{"formula": "AgBa2Fe2N3", "sg": "Cc", "xc": "PBEsol", "computed E_gap [eV]": 0.00}
{"formula": "Mn2FePdNi2", "sg": "P3m1", "xc": "SOGGA", "V/N [A^3/atom]": 12.0}
{"formula": "Ta3Co7FeAl", "sg": "P3m1", "xc": "HSE06", "mean density of states in a window of roughly ±0.4 eV centred on EF [states/eV per atom]": 0.430, "spin polarization near the Fermi level [%]": -6.82, "largest atomic spin magnetic moment [μB]": 3.146}
{"formula": "PbSiCSn", "sg": "Pmm2", "xc": "optB88-vdW", "mean density of states in a window of roughly ±0.2 eV centred on EF [states/eV per atom]": 0.288}
{"formula": "rhombohedral CdSiCl₆", "sg": "#148", "xc": "evGW0@r2SCAN", "computed E_gap [eV]": 4.86}
{"formula": "rhombohedral Sn₃GeSe₄", "sg": "#160", "case": "uniaxial strain ε = -0.5% along [0001]", "xc": "LDA", "V/N [A^3/atom]": 25.1}
{"formula": "tetragonal Al₄SnSiTe₂", "sg": "#82", "xc": "PBEsol", "V/N [A^3/atom]": 28.1}
{"formula": "orthorhombic Cd₃MgS₂Te₂", "sg": "#25", "case": "(100) plane strained biaxially by +1.6%", "xc": "PBEsol", "computed direct gap Eg,dir [eV]": 0.671}